## the transition state in the aqueous cleavage of the Zr-O bond of Zr(OH)3-OZr(OH)3 (a cluster model of ZrO2) by acid hydrolysis with H3O⁺, 3 further explicit waters, etchant at 1 mol/L, hydrolysis; at this point: Zr-O breaks
B3LYP-D4/C-PCM results
Zr–O distance to the leaving group: 3.281 Å
modulus of the imaginary frequency ω_i: 92 1/cm

## second TS of F⁻-induced Zr–O bond scission in aqueous ZrF3-OZr(OH)3 (a molecular model of ZrO2), 3 further explicit waters, etchant at 1 mol/L, a path on which the metal first binds the new group; at this point: Zr-O breaks
B3LYP-D4/C-PCM results
Zr–O distance to the leaving group: 3.239 Å
modulus of the imaginary frequency ω_i: 113 1/cm

## the intermediate in the aqueous cleavage of the Zr-O bond of Zr(OH)2F-OZr(OH)3 (a cluster model of ZrO2) by HF, 3 further explicit waters, etchant at 1 mol/L, a path on which the metal first binds the new group; at this point: with the bond whole and a new group other than water on the metal
B3LYP-D4/C-PCM results
Zr–O distance to the leaving group: 2.527 Å